First-principles data

r2SCAN predicts that LaNi4Sn6 (space group Fmm2, #42) has an Im ε_inter at ħω = 3 eV of 18 and an Im ε_inter at ħω = 5 eV of 8.2.

r2SCAN gives In2MgSr (space group Pnma, #62) an Im ε_inter at ħω = 3 eV of 12 and an Im ε_inter at ħω = 5 eV of 2.9.

r2SCAN gives Ga2Ni9Sn (space group P4/mmm, #123) an Im ε_inter at ħω = 3 eV of 8.6 and an Im ε_inter at ħω = 5 eV of 7.7.

r2SCAN gives As2GaNa2 (space group C2/m, #12) an Im ε_inter at ħω = 3 eV of 11 and an Im ε_inter at ħω = 5 eV of 9.0.

r2SCAN gives BeFePt2 (space group P4/mmm, #123) an Im ε_inter at ħω = 3 eV of 17 and an Im ε_inter at ħω = 5 eV of 7.2.

r2SCAN gives AlHfNb2 (space group P21/m, #11) an Im ε_inter at ħω = 0.5 eV of 76, an Im ε_inter at ħω = 0.75 eV of 60, an Im ε_inter at ħω = 1 eV of 39, an Im ε_inter at ħω = 1.25 eV of 33, an Im ε_inter at ħω = 1.5 eV of 30 and an Im ε_inter at ħω = 2 eV of 23.

r2SCAN gives Cu2Ga2Sc (space group Immm, #71) an Im ε_inter at ħω = 3 eV of 13 and an Im ε_inter at ħω = 5 eV of 9.4.

r2SCAN gives GaSc4Zn3 (space group R-3m, #166) an Im ε_inter at ħω = 3 eV of 14 and an Im ε_inter at ħω = 5 eV of 7.7.

r2SCAN+rVV10 predicts that AsAuSe (space group Cm, #8) has an Im ε_inter at ħω = 0.5 eV of 0.94, an Im ε_inter at ħω = 0.75 eV of 12, an Im ε_inter at ħω = 1 eV of 24, an Im ε_inter at ħω = 1.25 eV of 25, an Im ε_inter at ħω = 1.5 eV of 22 and an Im ε_inter at ħω = 2 eV of 17.

r2SCAN predicts that BaGeMg2Zn (space group I4mm, #107) has an Im ε_inter at ħω = 0.5 eV of 18, an Im ε_inter at ħω = 0.75 eV of 13, an Im ε_inter at ħω = 1 eV of 8.9, an Im ε_inter at ħω = 1.25 eV of 15, an Im ε_inter at ħω = 1.5 eV of 26 and an Im ε_inter at ħω = 2 eV of 22.

r2SCAN+rVV10 predicts that La6SbAs2S3 (space group C2/m) has an Im ε_inter at ħω = 0.5 eV of 14, an Im ε_inter at ħω = 0.75 eV of 3.9, an Im ε_inter at ħω = 1 eV of 1.8, an Im ε_inter at ħω = 1.25 eV of 1.0, an Im ε_inter at ħω = 1.5 eV of 0.81 and an Im ε_inter at ħω = 2 eV of 3.1.

r2SCAN gives MoRh9V2 (space group R3m, #160) an Im ε_inter at ħω = 3 eV of 27 and an Im ε_inter at ħω = 5 eV of 6.9.

r2SCAN gives Lu8Te (space group P-62m) an Im ε_inter at ħω = 0.5 eV of 38, an Im ε_inter at ħω = 0.75 eV of 12, an Im ε_inter at ħω = 1 eV of 17, an Im ε_inter at ħω = 1.25 eV of 20, an Im ε_inter at ħω = 1.5 eV of 22 and an Im ε_inter at ħω = 2 eV of 21.

r2SCAN predicts that AuSb3Zr5 (space group P63/mcm, #193) has an Im ε_inter at ħω = 0.5 eV of 66, an Im ε_inter at ħω = 0.75 eV of 48, an Im ε_inter at ħω = 1 eV of 35, an Im ε_inter at ħω = 1.25 eV of 29, an Im ε_inter at ħω = 1.5 eV of 22 and an Im ε_inter at ħω = 2 eV of 18.

r2SCAN predicts that Co2PSn (space group Pmmn, #59) has an Im ε_inter at ħω = 0.5 eV of 18, an Im ε_inter at ħω = 0.75 eV of 28, an Im ε_inter at ħω = 1 eV of 33, an Im ε_inter at ħω = 1.25 eV of 28, an Im ε_inter at ħω = 1.5 eV of 25 and an Im ε_inter at ħω = 2 eV of 16.

r2SCAN predicts that B2CaRh2 (space group Fddd, #70) has an Im ε_inter at ħω = 3 eV of 13 and an Im ε_inter at ħω = 5 eV of 5.7.